Computed values

rev-vdW-DF2 predicts that SiTeS [C2] has a Voigt–Reuss–Hill shear modulus of 5.92 GPa, a polycrystalline Young's modulus (Hill) of 15.44 GPa and a Poisson's ratio (Hill) of 0.304.

PET-OMAD-S (machine-learned potential) predicts that InGaAl₄P₆ [P1] has a Voigt–Reuss–Hill shear modulus of 39.44 GPa, a polycrystalline Young's modulus (Hill) of 101.5 GPa, a maximum zone-centre vibrational frequency of the computational cell of 438.9 cm^-1, a ΔH_mix relative to InAl₂P₃ (Cc) and GaAl₂P₃ (Cc) of 4.220 meV atom⁻¹, a Poisson's ratio (Hill) of 0.286 and a Vickers hardness HV from an empirical formula of 5.956 GPa.

MACE-MPA-0 (machine-learned potential) gives LaRu₂Sb₂ [I4/mmm] a Voigt–Reuss–Hill shear modulus of 35.28 GPa, a polycrystalline Young's modulus (Hill) of 94.59 GPa, a C11 of 151.5 GPa, a C12 of 73.20 GPa, a C13 of 77.80 GPa and a C33 of 130.3 GPa.

r2SCAN meta-GGA gives wurtzite cadmium(II) telluride a Voigt–Reuss–Hill shear modulus of 13.62 GPa, a polycrystalline Young's modulus (Hill) of 36.73 GPa, a C11 of 59.63 GPa, a C12 of 33.32 GPa, a C13 of 27.07 GPa and a C33 of 69.98 GPa. As measured, CdTe (F-43m) has a shear modulus of 13.9 GPa (polycrystal). As measured, CdTe (phase not stated) has a Young's modulus of 35.9 GPa (polycrystal, 77 K, hot-pressed Irtran).

PET-MAD-S 1.6 (machine-learned potential) gives Y4AlS6 [C2] a Voigt–Reuss–Hill shear modulus of 43.51 GPa, a polycrystalline Young's modulus (Hill) of 102.1 GPa, a maximum zone-centre vibrational frequency of the computational cell of 319.9 cm^-1, a ΔH_mix relative to Al₅S₆ (C2/m) and Y₅S₆ (C2/m) of 54.21 meV atom⁻¹, a Poisson's ratio (Hill) of 0.173 and a longitudinal acoustic velocity (polycrystalline average) of 5.287 km/s.

SevenNet-l3i5 (machine-learned potential) predicts that Ba₃Cu₆SiGe₂ [C2/m] has a Voigt–Reuss–Hill shear modulus of 20.82 GPa, a polycrystalline Young's modulus (Hill) of 55.52 GPa, a maximum zone-centre vibrational frequency of the computational cell of 326.7 cm^-1, a ΔH_mix relative to BaCu₂Si (R3̄m) and BaCu₂Ge (R3̄m) of -1.685 meV atom⁻¹, a Poisson's ratio (Hill) of 0.333 and a longitudinal acoustic velocity (polycrystalline average) of 3.717 km/s.

DFT (PBEsol) predicts that RbBe2F5 [C2] has a Voigt–Reuss–Hill shear modulus of 13.33 GPa, a polycrystalline Young's modulus (Hill) of 32.02 GPa and a Poisson's ratio (Hill) of 0.201.

PET-OMat-S (machine-learned potential) gives Sn₅Se₇ [C2/m] a Voigt–Reuss–Hill shear modulus of 11.71 GPa, a polycrystalline Young's modulus (Hill) of 29.15 GPa and a Poisson's ratio (Hill) of 0.244.

PET-MAD-S 1.6 (machine-learned potential) predicts that Hg₄Po₃Te [Pm3̄m] has a Voigt–Reuss–Hill shear modulus of 16.86 GPa, a polycrystalline Young's modulus (Hill) of 45.21 GPa, a maximum zone-centre vibrational frequency of the computational cell of 105.3 cm^-1, a ΔH_mix relative to HgPo (Fm3̄m) and HgTe (Fm3̄m) of 3.450 meV atom⁻¹, a Poisson's ratio (Hill) of 0.340 and a longitudinal acoustic velocity (polycrystalline average) of 2.538 km/s.

r2SCAN meta-GGA predicts that RbKMn₂Cl₆ [Cmmm] has a Voigt–Reuss–Hill shear modulus of 16.86 GPa, a polycrystalline Young's modulus (Hill) of 43.75 GPa, a maximum local spin moment of 4.556 μ_B, a ΔH_mix relative to KMnCl₃ (P4/mbm) and RbMnCl₃ (P4/mbm) of 3.021 meV atom⁻¹, a Poisson's ratio (Hill) of 0.297 and a longitudinal acoustic velocity (polycrystalline average) of 4.463 km/s.

PET-OMat-S (machine-learned potential) predicts that Zr₂Pd₂Au [Cmcm] has a Voigt–Reuss–Hill shear modulus of 37.93 GPa, a polycrystalline Young's modulus (Hill) of 104.0 GPa, a Poisson's ratio (Hill) of 0.370, a longitudinal acoustic velocity (polycrystalline average) of 4.173 km/s, a vt (polycrystal) of 1.893 km/s and a θD from the mean sound velocity of 239.9 K.

DFT (PBEsol) gives AgBC₄PN₃ [R3m] a Voigt–Reuss–Hill shear modulus of 4.00 GPa, a polycrystalline Young's modulus (Hill) of 11.63 GPa, a maximum zone-centre vibrational frequency of the computational cell of 2295 cm^-1, a Poisson's ratio (Hill) of 0.454, a longitudinal acoustic velocity (polycrystalline average) of 4.879 km/s and a vt (polycrystal) of 1.416 km/s.